Calculations on the band of the scissor of CH2 bonded to C and N (2 modes per cell) at the reacting site after the step O-H* + SiMe3(NC4H8) → O-SiMe2(NC4H8)* + CH4 on a-SiO<sub>2</sub> surface at a coverage of 4.1 OH/nm² (simulation cell of 1.5 nm²) with rev-vdW-DF2 (remark: not checked against measurements; one small patch, and a learned potential made the glass; the product may have lower forms) yield an I<sub>IR</sub> per cell (E ⊥ surface) of 0.8 km/mol.

Calculations on an O atom (bonded to 2 In and 1 Ga; to 3 In and 1 Ga without the defect; 2.68 Å from the defect) at an O vacancy holding two H (charge +2; as one H on metal and a hydroxyl; the missing O was bonded to 1 In, 2 Ga and 1 Zn; nearest metals Ga at 1.7 Å, Zn at 2.0 Å, In at 2.2 Å, Ga at 2.9 Å and In at 3.8 Å) in amorphous multicomponent oxide with In, Ga and Zn cations in a mole ratio of 2:1:1 with LAK on r²SCAN geometries (remark: such values missed their lab check; a learned potential made the glass) yield a ¹⁷O C_Q of 4.22 MHz.

Calculations on CH2CH adsorbed on Al-terminated NiAl(100) with rev-vdW-DF2 (remark: this method missed its lab check) yield a ΔE<sub>form</sub> (ref. CH<sub>4</sub>(g) and H<sub>2</sub>(g)) of 1.20 eV.

With PW6B95-D3(BJ)//ωB97X-D3(BJ), we obtain for the gas-phase protolysis Ti(N(CH3)2)4 + (CH3)2NNH2 → Ti(CH3N(CH3)NH)(N(CH3)2)3 + HN(CH3)2 (remark: the same calculation in ωB97M-V missed its lab check on transition metals' reaction enthalpies) an enthalpy change from reactants to products at 298 K of -24.9 kJ mol⁻¹.

Calculations on a vacant Ga site neighboring an As antisite on the Ga site in cubic gallium arsenide (charge -2, spin 1/2, about Cs symmetry, nucleus: As with 2 Ga at 2.47 Å and 1 As at 2.50 Å, 4.36 Å from the atom with the most spin) with HSE06 yield a ⁷⁵As nuclear quadrupole coupling constant of 164 MHz, a η of 0.32, a spin density integrated over the atom's Voronoi cell of 0.116 electrons, an atomic s spin population ρ<sub>s</sub> (PAW sphere) of -0.001 electrons and a net p-electron spin within the atom's projector augmented-wave sphere of 0.061 electrons.

Calculations on the gas-phase abstraction Cu(P(CH3)3)(acac) + Cl → Cu(P(CH2)(CH3)2)(acac) + HCl (acac: acetylacetonate) with transition-state theory with Eckart tunneling on PW6B95-D3(BJ)//ωB97X-D3(BJ) (remark: not checked against measurements; overstated, as the saddle lies below the reactants; the pair may be trapped as a complex) yield a log10 of the high-pressure-limit rate constant (cm³ molecule⁻¹ s⁻¹) at 100 °C of -9.4, a log10 of the high-pressure-limit rate constant (cm³ molecule⁻¹ s⁻¹) at 200 °C of -9.4, a log10 of the high-pressure-limit rate constant (cm³ molecule⁻¹ s⁻¹) at 300 °C of -9.3 and a log10 of the high-pressure-limit rate constant (cm³ molecule⁻¹ s⁻¹) at 400 °C of -9.3.

Calculations on the gas-phase insertion VOCl3 + SiCl2 → VO(SiCl3)Cl2 with r²SCAN-D4//ωB97X-D3(BJ) (remark: the same calculation in ωB97M-V missed its lab check on transition metals' reaction enthalpies; a species has a lower, rearranged form) yield an enthalpy change from reactants to products at 298 K of -120.9 kJ mol⁻¹.

Calculations on an In atom (bonded to 5 O; 2.84 Å from the defect) at an O vacancy holding one H (charge +1; as H on metal; the missing O was bonded to 3 In and 1 Zn; nearest metals Zn at 1.9 Å, In at 2.1 Å, In at 2.2 Å, In at 2.8 Å and Zn at 3.0 Å) in amorphous In-Ga-Zn oxide (In:Ga:Zn = 5:1:3) with r2SCAN (remark: not checked against measurements; a learned potential made the glass; without the cell's charged background, about 0.2 eV higher per unit of positive charge; with the core hole its sign may differ) yield an initial-state chemical shift of the In 1s binding energy from its mean in the defect-free film of 0.28 eV and an initial-state indium 1s core-electron binding energy minus that of the same atom without the defect of 0.21 eV.

With B3LYP-D4/C-PCM, we obtain for the second transition state in the aqueous cleavage of the Si-As bond of SiH2(OH)-AsH2 (a cluster model of arsenic-doped silicon) by HF with H3O⁺ (3 further explicit waters, etchant at 1 mol/L, its parts already together, associative path; at this point: H transfer) a Si(central)–As(leaving) bond length of 2.396 Å and an imag. freq. (abs. value) of 897 1/cm.

Calculations on a freestanding ZrO<sub>2</sub> membrane with (001) faces and 6 cation layers, derived from the polar oIII polymorph (Pca2_1) (bulk polarization along c, 1×2 supercell, OH⁻ on the positive termination and H⁺ on the negative one, each at a coverage of 1 per 53 Å² cell) with r²SCAN+rVV10 (remark: not checked against measurements; includes the effect of the field from its faces' net charge; rough, as the bare film leaves this phase) yield a total-energy change per pair of compensating surface charges, relative to the bare film, with H<sub>2</sub>O consumed (negative if favored) of -0.264 eV.

Calculations on the aqueous cleavage of the Si-O bond of Si(OSiH3)(OH)2-OSiH3 (a cluster model of SiO2) by acid hydrolysis with H3O⁺ (1 further explicit water, etchant at 1 mol/L, associative path) with ωB97M-V/SMD//B3LYP-D4 (remark: this method missed its lab check; the change with temperature is unreliable; with so few waters the barrier may be far off) yield a maximum Gibbs energy rise from the reactants or any minimum to a later transition state at 80 °C of 88.1 kJ mol⁻¹, a decadic logarithm of the Eyring–Polanyi rate per bond in s⁻¹ at 80 °C with etchant at 1 mol dm⁻³ of -0.2, a maximum Gibbs energy rise from the reactants or any minimum to a later transition state at 160 °C of 101.4 kJ mol⁻¹ and a decadic logarithm of the Eyring–Polanyi rate per bond in s⁻¹ at 160 °C with etchant at 1 mol dm⁻³ of 0.7.

With r²SCAN+rVV10, we obtain for a shorted capacitor of polar (Pca21) Hf0.5Zr0.5O2 (001) between Mo(110) electrodes (8 cation planes thick, ordered alloy, bcc Mo strained to fit the film, abrupt single-domain model, polarization counted from cubic fluorite, polarized from bottom to top, with one O vacancy between cation planes 7 and 8 from the bottom, on a site that is threefold in the bulk, one per 79 Å², neutral cell, planes counted from the interface that the polarization points away from) (remark: not checked against measurements) a band shift due to the defect at cation plane 1, relative to E<sub>F</sub> of -0.01 eV, a band shift due to the defect at cation plane 2, relative to E<sub>F</sub> of -0.03 eV, a band shift due to the defect at cation plane 3, relative to E<sub>F</sub> of -0.03 eV, a band shift due to the defect at cation plane 4, relative to E<sub>F</sub> of -0.04 eV, a band shift due to the defect at cation plane 5, relative to E<sub>F</sub> of -0.05 eV and a band shift due to the defect at cation plane 6, relative to E<sub>F</sub> of -0.06 eV.